orthorhombic MgTiO3 (magnesium titanate) in Cmcm, no. 63 | DD-RSH-CAM | calculated band gap Eg 4.51 eV; vs experimental value: MgTiO3 (geikielite, R-3): band gap 3.7 eV
tetragonal CaZrO3 (calcium zirconate) in P4/mbm, no. 127 | RPA@r2SCAN | formation energy -3.50 eV atom⁻¹; vs experimental value: CaZrO3 (Pnma): formation enthalpy -1765.2 kJ/mol (298 K)
rhombohedral Sr3Bi2 (tristrontium dibismuthide) in R-3c, no. 167 | HSE06 (remark: doubtful: it includes the strain energy of another functional's geometry) | energy per atom referenced to the R-3 structure 78.99 meV per atom
monoclinic Ba2BiTaO6, -3% biaxial strain in the (010) plane | r²SCAN | hole effective mass (harmonic mean over directions) 0.392 m0 | average in-plane stress (σxx + σyy)/2 (tensile > 0) -8.522 GPa
rhombohedral NbS2 (niobium disulfide) in R-3m, no. 166, -3% uniaxial strain along [11-20] | HSE06+D3(BJ) | volume per atom 18.0 A^3/atom
triclinic CdHgZn2Te2Se2 in P1, no. 1 | r²SCAN | volume per atom 28.6 A^3/atom
Hf3ZrSe3Te5 in P3m1 | r2SCAN+D3(BJ) | volume per atom 28.7 A^3/atom
trigonal FeI3 (iron(III) iodide) in P-31m, no. 162 | r2SCAN+rVV10 | modulus of rigidity (Hill average) 8.62 GPa | VRH Young's modulus 21.55 GPa | elastic modulus C11 41.10 GPa | elastic modulus C12 10.42 GPa | elastic modulus C13 3.02 GPa | elastic modulus C33 22.54 GPa
trigonal BaCdCu2P2 in P-3m1, no. 164 | OFR2 | mean density of states in a window of roughly ±0.2 eV centred on EF 0.132 states/eV per atom
monoclinic C2H12B2N2 in P21/c, no. 14 | rVV10 | hole effective mass (harmonic mean over directions) 1.989 m0
BaGe3Te4 in Pm | rVV10 | volume per atom 33.1 A^3/atom
tetragonal La3Ni2S6 in I4/mmm, no. 139 | PBEsol (remark: without LO-TO splitting) | ω_max(Γ) 309 cm^-1